Relaxed structures from a DFT study of these cases:
- solid Y(bipy)(hfac)3; molecular crystal, hypothetical packing copied from the Dy analogue, an ordered model of a disordered crystal
- gaseous Y(bipy)(hfac)3; hypothetical packing copied from the Dy analogue, an ordered model of a disordered crystal

They can include metastable forms, forms that only their symmetry keeps from distorting, and reference structures, such as a clean host or a free molecule. Many lattices were held, and may come from another functional.

The crystal (YC25H11N2O6F18), relaxed in rev-vdW-DF2 with the lattice free:
{"group": "P2_1/c", "cell": {"a": 21.611, "b": 18.723, "c": 15.607, "beta": 108.87}, "sites": [["C", "4e", 0.0008, 0.1459, 0.3157], ["C", "4e", 0.0231, 0.7076, 0.1563], ["C", "4e", 0.0418, 0.0814, 0.1006], ["C", "4e", 0.0443, 0.1598, 0.0717], ["C", "4e", 0.0548, 0.1226, 0.6152], ["C", "4e", 0.0557, 0.5726, 0.1151], ["C", "4e", 0.066, 0.7005, 0.1068], ["C", "4e", 0.0701, 0.0014, 0.5945], ["C", "4e", 0.082, 0.6323, 0.0853], ["C", "4e", 0.0842, 0.0345, 0.0769], ["C", "4e", 0.0893, 0.537, 0.6044], ["C", "4e", 0.0907, 0.1423, 0.5594], ["C", "4e", 0.1065, 0.0176, 0.5372], ["C", "4e", 0.1171, 0.0887, 0.52], ["C", "4e", 0.1269, 0.1346, 0.8368], ["C", "4e", 0.1313, 0.6216, 0.8526], ["C", "4e", 0.1391, 0.5845, 0.5792], ["C", "4e", 0.1472, 0.2138, 0.8537], ["C", "4e", 0.1548, 0.6989, 0.879], ["C", "4e", 0.1609, 0.0015, 0.332], ["C", "4e", 0.1615, 0.0114, 0.8299], ["C", "4e", 0.1761, 0.0846, 0.8417], ["C", "4e", 0.1788, 0.5695, 0.8561], ["C", "4e", 0.215, 0.0563, 0.3352], ["C", "4e", 0.2166, 0.5409, 0.3292], ["C", "4e", 0.2773, 0.2079, 0.1561], ["C", "4e", 0.288, 0.7121, 0.1785], ["C", "4e", 0.3149, 0.1659, 0.6438], ["C", "4e", 0.3315, 0.2384, 0.6563], ["C", "4e", 0.3317, 0.6669, 0.6542], ["C", "4e", 0.3393, 0.0376, 0.6163], ["C", "4e", 0.3456, 0.7378, 0.6818], ["C", "4e", 0.3586, 0.5389, 0.6381], ["C", "4e", 0.3621, 0.1151, 0.6421], ["C", "4e", 0.3696, 0.1589, 0.9583], ["C", "4e", 0.3817, 0.6165, 0.6649], ["C", "4e", 0.3823, 0.6531, 0.9509], ["C", "4e", 0.3835, 0.2296, 0.9436], ["C", "4e", 0.394, 0.1045, 0.9174], ["C", "4e", 0.4178, 0.1217, 0.4061], ["C", "4e", 0.4215, 0.2446, 0.888], ["C", "4e", 0.4224, 0.7223, 0.4383], ["C", "4e", 0.4263, 0.7049, 0.9204], ["C", "4e", 0.4309, 0.1231, 0.8623], ["C", "4e", 0.4375, 0.054, 0.3885], ["C", "4e", 0.4405, 0.1819, 0.3723], ["C", "4e", 0.4432, 0.5929, 0.418], ["C", "4e", 0.4584, 0.6721, 0.4075], ["C", "4e", 0.4807, 0.0479, 0.3394], ["C", "4e", 0.4985, 0.6102, 0.1919], ["F", "4e", 0.0067, 0.2033, 0.1036], ["F", "4e", 0.0248, 0.1667, 0.9799], ["F", "4e", 0.1072, 0.1846, 0.1041], ["F", "4e", 0.1089, 0.6382, 0.5224], ["F", "4e", 0.1146, 0.2461, 0.2799], ["F", "4e", 0.1203, 0.7297, 0.9281], ["F", "4e", 0.1317, 0.2403, 0.9257], ["F", "4e", 0.1453, 0.7388, 0.8028], ["F", "4e", 0.1763, 0.5477, 0.5385], ["F", "4e", 0.1809, 0.6152, 0.6554], ["F", "4e", 0.1956, 0.0991, 0.2614], ["F", "4e", 0.207, 0.562, 0.2418], ["F", "4e", 0.2123, 0.225, 0.8706], ["F", "4e", 0.2169, 0.6, 0.3789], ["F", "4e", 0.2193, 0.7029, 0.9283], ["F", "4e", 0.2271, 0.0998, 0.41], ["F", "4e", 0.2276, 0.2395, 0.1776], ["F", "4e", 0.2294, 0.7356, 0.1217], ["F", "4e", 0.2512, 0.1772, 0.0723], ["F", "4e", 0.2727, 0.0257, 0.3389], ["F", "4e", 0.2756, 0.0262, 0.6092], ["F", "4e", 0.277, 0.5104, 0.3601], ["F", "4e", 0.2827, 0.7078, 0.2634], ["F", "4e", 0.2977, 0.6452, 0.1525], ["F", "4e", 0.3018, 0.1547, 0.2162], ["F", "4e", 0.3141, 0.5357, 0.553], ["F", "4e", 0.3285, 0.5124, 0.6963], ["F", "4e", 0.3326, 0.63, 0.8768], ["F", "4e", 0.3461, 0.0206, 0.5347], ["F", "4e", 0.355, 0.6825, 0.0096], ["F", "4e", 0.3763, 0.5089, 0.1788], ["F", "4e", 0.3909, 0.5732, 0.3452], ["F", "4e", 0.4084, 0.0054, 0.1405], ["F", "4e", 0.4164, 0.5945, 0.9913], ["F", "4e", 0.4268, 0.5798, 0.4939], ["F", "4e", 0.4935, 0.5493, 0.4196], ["H", "4e", 0.0087, 0.74, 0.674], ["H", "4e", 0.0326, 0.1627, 0.6469], ["H", "4e", 0.0338, 0.1488, 0.2759], ["H", "4e", 0.0869, 0.7473, 0.0848], ["H", "4e", 0.0976, 0.1985, 0.547], ["H", "4e", 0.1149, 0.0547, 0.0392], ["H", "4e", 0.1157, 0.626, 0.0467], ["H", "4e", 0.1263, 0.5249, 0.006], ["H", "4e", 0.1451, 0.1022, 0.4753], ["H", "4e", 0.2263, 0.1026, 0.856], ["H", "4e", 0.2301, 0.5846, 0.8771], ["H", "4e", 0.2647, 0.1492, 0.6327], ["H", "4e", 0.281, 0.6497, 0.6263], ["H", "4e", 0.3411, 0.1465, 0.0028], ["H", "4e", 0.3656, 0.2274, 0.4763], ["H", "4e", 0.3843, 0.1269, 0.445], ["H", "4e", 0.3851, 0.0486, 0.9285], ["H", "4e", 0.3896, 0.7043, 0.474], ["H", "4e", 0.4194, 0.0067, 0.4134], ["H", "4e", 0.4515, 0.0823, 0.8295], ["H", "4e", 0.4645, 0.6081, 0.2305], ["H", "4e", 0.4982, 0.5041, 0.8253], ["N", "4e", 0.0154, 0.5799, 0.1653], ["N", "4e", 0.0452, 0.054, 0.6334], ["N", "4e", 0.444, 0.1913, 0.847], ["N", "4e", 0.4816, 0.1756, 0.3227], ["O", "4e", 0.0033, 0.0674, 0.1444], ["O", "4e", 0.0585, 0.5681, 0.6502], ["O", "4e", 0.066, 0.1234, 0.8181], ["O", "4e", 0.0698, 0.6135, 0.8278], ["O", "4e", 0.1038, 0.0278, 0.3071], ["O", "4e", 0.1065, 0.5176, 0.316], ["O", "4e", 0.3866, 0.2337, 0.166], ["O", "4e", 0.4015, 0.734, 0.215], ["O", "4e", 0.4229, 0.125, 0.6589], ["O", "4e", 0.4428, 0.6265, 0.6964], ["O", "4e", 0.4603, 0.6753, 0.8778], ["O", "4e", 0.4992, 0.6837, 0.3666], ["Y", "4e", 0.0009, 0.5242, 0.7435], ["Y", "4e", 0.493, 0.2214, 0.7263]]}

A free molecule (25 C, 18 F, 11 H, 2 N, 6 O and 1 Y atoms), relaxed in rev-vdW-DF2:
63
pbc="F F F"
H 0.072 -3.961 4.581
H 4.333 1.524 3.903
H -1.419 -4.43 2.599
H 4.191 2.744 1.699
H 1.598 -2.008 4.498
H 2.82 -0.398 4.309
H -3.805 -0.068 3.049
H 1.816 -2.142 -4.047
H -0.473 3.627 -3.646
H -1.325 -2.866 0.646
H 2.487 1.988 0.032
F -4.159 -2.725 0.613
F -5.149 -0.995 -0.316
F -5.374 -1.365 1.837
F -0.652 0.909 4.536
F -1.519 2.803 3.829
F -2.811 1.281 4.74
F -0.223 -4.552 -1.914
F 0.652 -4.22 -3.901
F -1.38 -3.508 -3.464
F 3.521 -0.575 -4.571
F 4.193 0.388 -2.714
F 2.728 1.395 -4.006
F -1.604 2.435 -5.35
F -1.12 0.307 -5.085
F -3.053 1.092 -4.392
F 0.668 5.339 -2.49
F 1.938 4.448 -0.934
F -0.046 5.238 -0.416
O -2.423 -0.567 0.053
O -0.969 1.092 1.731
O -0.173 -1.889 -1.383
O 1.609 0.224 -1.705
O -1.227 0.666 -2.311
O 0.087 2.413 -0.588
C 0.085 -3.313 3.702
C 3.616 1.221 3.138
C -0.743 -3.575 2.613
C 3.54 1.899 1.925
C 0.938 -2.215 3.657
C 2.766 0.143 3.366
C -3.046 0.042 2.28
C 1.415 -1.667 -3.157
C -0.502 2.876 -2.862
C -0.698 -2.706 1.526
C 2.595 1.481 0.991
C 0.938 -1.389 2.526
C 1.848 -0.229 2.377
C -3.22 -0.578 1.034
C -1.916 0.836 2.526
C 0.396 -2.303 -2.433
C 1.956 -0.453 -2.718
C -1.113 1.638 -3.11
C 0.038 3.168 -1.605
N 0.108 -1.634 1.485
N 1.764 0.452 1.21
C -4.496 -1.413 0.795
C -1.742 1.47 3.92
C -0.134 -3.661 -2.939
C 3.112 0.181 -3.517
C -1.73 1.377 -4.5
C 0.649 4.565 -1.371
Y -0.235 0.143 -0.282

A free molecule (25 C, 18 F, 11 H, 2 N, 6 O and 1 Y atoms), relaxed in rev-vdW-DF2:
63
pbc="F F F"
H 0.062 -3.931 4.615
H 4.346 1.534 3.885
H -1.429 -4.414 2.636
H 4.211 2.728 1.665
H 1.595 -1.986 4.515
H 2.824 -0.378 4.312
H -3.798 -0.127 3.054
H 1.713 -2.072 -4.121
H -0.429 3.622 -3.628
H -1.327 -2.867 0.668
H 2.505 1.96 0.006
F -5.167 -0.93 -0.308
F -5.356 -1.415 1.825
F -4.164 -2.709 0.51
F -0.626 0.882 4.549
F -1.581 2.75 3.886
F -2.795 1.155 4.782
F 0.083 -4.599 -1.951
F 0.479 -4.098 -4.054
F -1.469 -3.616 -3.158
F 2.655 1.505 -3.957
F 3.34 -0.439 -4.718
F 4.158 0.356 -2.84
F -1.004 0.354 -5.114
F -2.982 1.033 -4.432
F -1.582 2.462 -5.335
F 0.706 5.326 -2.448
F 1.963 4.409 -0.897
F -0.013 5.216 -0.375
O -2.423 -0.552 0.044
O -0.966 1.068 1.758
O -0.158 -1.896 -1.365
O 1.594 0.237 -1.717
O -1.212 0.658 -2.315
O 0.078 2.402 -0.564
C 0.078 -3.292 3.73
C 3.628 1.225 3.122
C -0.75 -3.561 2.643
C 3.556 1.889 1.901
C 0.936 -2.198 3.675
C 2.773 0.152 3.362
C -3.04 0.003 2.287
C 1.349 -1.621 -3.203
C -0.474 2.87 -2.846
C -0.701 -2.702 1.548
C 2.61 1.464 0.972
C 0.94 -1.382 2.537
C 1.854 -0.227 2.377
C -3.218 -0.586 1.028
C -1.912 0.794 2.548
C 0.375 -2.285 -2.444
C 1.901 -0.412 -2.76
C -1.085 1.634 -3.107
C 0.05 3.157 -1.581
N 0.109 -1.633 1.498
N 1.773 0.442 1.203
C -4.496 -1.409 0.767
C -1.745 1.406 3.954
C -0.132 -3.661 -2.919
C 3.023 0.246 -3.586
C -1.673 1.38 -4.512
C 0.675 4.544 -1.336
Y -0.234 0.136 -0.273
